DFT results

triclinic calcium vanadium oxide CaVO3 in P-1 by GW (G₀W₀@HSE06) → calculated band gap 1.48 eV
tetragonal SrBaBr2F2 in P4mm by r2SCAN → field gradient Vzz (Ba) 1.38 ×10²¹ V/m², field gradient's asymmetry (Ba) 0.00, quadrupole coupling size (Ba) 7.87 MHz, highest NQR line (Ba) 3.93 MHz, field gradient Vzz (Sr) 3.51 ×10²¹ V/m², field gradient's asymmetry (Sr) 0.00
monoclinic manganese niobium vanadium oxide Mn2Nb3VO12 in Pc by r²SCAN+U → volume 11.4 Å³/atom
hexagonal Hf4C2TeSe in P-6m2 by r2SCAN → mean Bader charge (Hf) 1.76 e, mean Bader charge (C) -2.29 e, mean Bader charge (Te) -1.16 e, mean Bader charge (Se) -1.32 e
tetragonal Sc3AgIn2 intermetallic in P4/mmm by r2SCAN → nearest neighbours (Sc–Ag) 2.94 Å, nearest neighbours (Sc–In) 3.09 Å
hexagonal iron cobalt germanide FeCo5Ge3 in P6_3/mcm by r2SCAN → field gradient Vzz (Fe) -6.55 ×10²¹ V/m², field gradient's asymmetry (Fe) 0.00, field gradient Vzz (Ge) 6.94 ×10²¹ V/m², field gradient's asymmetry (Ge) 0.18, quadrupole coupling size (Ge) 32.9 MHz, highest NQR line (Ge) 5.47 MHz
NiPdB in Fdd2 by r2SCAN → resistivity times mean free path along worst axis 17.2 ×10⁻¹⁶ Ω m²
monoclinic Sn2ClF3 in P2_1/m by r²SCAN+rVV10 shifted to the HSE06 gap → refractive index at long wavelengths 1.95, electronic permittivity 3.79, refractive index at 589 nm 2.02, birefringence at long wavelengths 0.115, birefringence at 589 nm 0.132, Abbe number 18
Tl2YP2S7 in C2/c by r²SCAN+rVV10 → band centre from the valence band top (filled shells, S 3p) -2.26 eV
monoclinic YAtCl2 in C2/m by r²SCAN shifted to the HSE06 gap with spin–orbit coupling → refractive index at 589 nm (at 40° from a) 1.89, refractive index at 589 nm (at 49° from c) 2.07, refractive index at 589 nm (along b) 2.08
Ni3Pd3S8 in R-3m by r2SCAN → states at the Fermi level per eV per atom of its element (Ni 3d) 0.44, states at the Fermi level per eV per atom of its element (Pd 4d) 0.38, states at the Fermi level per eV per atom of its element (S 3p) 0.39
Mg3PtO2(BO3)2 in C2/m by r2SCAN → electron effective mass 9.20 m_e